First-principles data

orthorhombic La3MnRu5Sb6 (lanthanum manganese ruthenium antimonide) (Cmm2, #35) (close pair) was studied in optPBE-vdW, where its density of states within about 0.4 eV of the Fermi level equals 0.724 states/eV per atom, its spin polarisation near the Fermi level equals -18.54 %, its net spin moment of the cell equals 6.119 μB and its largest spin moment on one atom equals 3.004 μB.
Within GGA-PBEsol, the (101) surface of Ta4RhCo (P4/mcc) (7.8 Å film) is found to have a work function of 4.40 eV.
The (100) surface of Y4Ru3Ni (I4/mmm) (11.9 Å film) was studied in PET-OMat-S (machine-learned potential), where its surface energy equals 1.37 J/m².
C54 TiGe2 (Fddd) was studied in HSE06 (remark: doubtful: it includes the strain energy of another functional's geometry), where its energy of formation equals -0.44 eV per atom.
The point defect Al_In^0 (site 2 of 3) in monoclinic Sc2In3AlN6 (scandium indium aluminum nitride) (Cm, #8) (24-atom cell) was studied in N12-SX, where its computed widest gap near the Fermi level equals 2.667 eV and its computed gap between filled and empty levels equals 2.667 eV.
orthorhombic Mg-Pd-Au compound MgPd2Au5 (Pbam, #55) was studied in r²SCAN, where its lattice constant a equals 5.741 Å, its lattice constant b equals 11.48 Å and its lattice constant c equals 4.044 Å.
Within r2SCAN+rVV10, the point defect V_S^0 (site 4 of 5) in a sheet of ordered W0.6Mo0.4S2 (30-atom cell) is found to have an ionization potential of 5.87 eV.
Within r2SCAN+D4, the (100) surface plane of tetragonal CdHg2Zn2Se5 (cadmium mercury zinc selenide) (I-4m2, #119) (4.2 Å film) is found to have a surface energy of 0.33 J/m².
The (100) surface plane of monoclinic Zr-Ti-Ir compound ZrTi4Ir (C2/m, #12) (4.0 Å film) was studied in rev-vdW-DF2, where its density of states within about 0.2 eV of the Fermi level equals 1.524 states/eV per atom.
Within LDA, the point defect v_Pd^0 in cubic V-Ru-Pd compound V6RuPd (Pm-3, #200) (32-atom cell) is found to have a density of states within about 0.4 eV of the Fermi level of 1.099 states/eV per atom.
Within HSE06+D3(BJ), the point defect Bi_Se (next to 2 Ti and 1 Zr) in monoclinic ordered Zr0.5Ti0.5Se2 (P2/m, #10) (1 in 16) is found to have a density of states within about 0.4 eV of the Fermi level of 0.224 states/eV per atom.
Within HSE06, cubic Zr-Ru-Rh-Ga compound ZrRuRhGa (F-43m, #216) (remark: doubtful: it includes the strain energy of another functional's geometry) is found to have an energy of formation of -1.03 eV per atom.
The (110) surface plane of tetragonal Hf-Nb-Ag compound Hf2NbAg (P4/mmm, #123) (4.8 Å film) was studied in r2SCAN+D3(BJ)+SOC, where its work function equals 4.11 eV.
Within r2SCAN+D3(BJ), a 2D slab of monoclinic TaMo3ReS10 (tantalum molybdenum rhenium sulfide) (Cm, #8) (2 layers) is found to have a mean distance to the nearest neighbour of 2.399 Å, a height between the outermost atoms of 9.342 Å and a mean spacing of the layers of 6.171 Å.
Within optB86b-vdW, cubic Sc-Hf-Ru-Co compound ScHfRuCo (F-43m, #216) is found to have a density of states within about 0.2 eV of the Fermi level of 0.436 states/eV per atom and a mean Fermi velocity of 3.699 10⁵ m/s.
Within WC, the (101) surface of PtAu (P4/nmm) (10.6 Å film) (remark: doubtful: it includes the strain energy of another functional's geometry) is found to have a surface energy of 1.82 J/m².
The point defect Y_Sc in cubic Sc-Au-Zn compound ScAu2Zn (Fm-3m, #225) (1 in 8) was studied in r²SCAN, where its density of states within about 0.4 eV of the Fermi level equals 0.448 states/eV per atom.
orthorhombic Lu-In compound Lu3In5 (Cmmm, #65) was studied in r²SCAN, where its energy of formation equals -0.47 eV per atom.
Within r2SCAN+SOC, the (0001) surface plane of rhombohedral Ta-Mo compound Ta3Mo4 (R-3m, #166) (6.5 Å film) is found to have a density of states within about 0.2 eV of the Fermi level of 1.300 states/eV per atom.
Within GGA-PBEsol, a neutral Ca vacancy in Ca2IrPt3Si4 (P-4m2) (30-atom cell, from the pure elements) is found to have a defect formation energy of 3.54 eV.
The point defect V_C^0 (site 1 of 3) in monoclinic Sn2Si4C5Ge (P2, #3) (24-atom cell, from the pure elements) was studied in HSE06, where its defect formation energy equals -1.13 eV.
Within r2SCAN+rVV10, the (100) surface of Mn2ZrGe2 (I4/mmm) (3.8 Å film) (remark: doubtful: it includes the strain energy of another functional's geometry) is found to have a surface energy of 1.74 J/m².
The (101) surface plane of tetragonal Rh-Pt compound Rh2Pt (I4/mmm, #139) (10.5 Å film) was studied in v2-sregTM, where its computed band gap equals 0.00 eV.
The (001) surface plane of monoclinic Na2TiO3 (sodium titanium oxide) (C2/c, #15) (10.0 Å film) was studied in HSE12s, where its computed band gap equals 4.95 eV.